Calculated properties

Pb8Ti15GeO48 [Cm] was studied in B3LYP, where its net moment equals 0.00 μB per atom.

Within r2SCAN+U, Fe7Tc(PO4)8 [Pm] (remark: the magnetic order is undecided) is found to have a net moment of 0.02 μB per atom.

Mg2Zn [Cmcm] was studied in r2SCAN, where its net moment equals 0.00 μB per atom.

Within r2SCAN, Sr7MgTa32O88 [P312] is found to have a net moment of 0.00 μB per atom.

AgCu2AsTe4 [I-42m] was studied in r2SCAN, where its net moment equals 0.00 μB per atom.

Sc3SbSe2 [C2/c] was studied in r2SCAN+rVV10, where its net moment equals 0.00 μB per atom.

Within r2SCAN+rVV10, InGa3N4 [Pmn2_1] is found to have a net moment of 0.00 μB per atom.

Sr2LaGa11O20 [Cm] was studied in r2SCAN+rVV10, where its net moment equals 0.00 μB per atom.

AcPt3 [P6_3/mmc] was studied in r2SCAN, where its net moment equals 0.00 μB per atom.

CaCuPb3 [Cmmm] was studied in r2SCAN, where its net moment equals 0.00 μB per atom.

Ga8Te12Se3 [C2/c] was studied in r2SCAN+rVV10, where its net moment equals 0.00 μB per atom.

Within PBEsol, Sc2TiCo5B2 [P4/mbm] is found to have a net moment of 0.00 μB per atom.